| Formula | Space group | Case | Theory | Remark | Result |
|---|---|---|---|---|---|
| trigonal SrCaMgH6 | P3m1, No. 156 | superlattice with a 1 + 1 repeat | PET-OMat-S (machine-learned potential) | - | bulk modulus 48 GPa |
| Fe6Al2N | P4/mmm | - | DFT-r2SCAN | - | density of states within about 0.4 eV of the Fermi level 0.608 states/eV per atom; spin polarisation near the Fermi level -35.45 %; largest spin moment on one atom 2.612 μB |
| cubic MoMnCoGa | F-43m, No. 216 | - | DFT-r2SCAN | doubtful | reflectance at 589 nm 50.61 %; refractive index at 589 nm 4.418; extinction coefficient at 589 nm 2.535; refractive index at 193 nm 1.410; extinction coefficient at 193 nm 2.316 |
| tetragonal ordered InBr0.5Cl0.5 | P4/mmm, No. 123 | superlattice with a 1 + 1 repeat | DFT-PBEsol | - | calculated band gap 0.8 eV |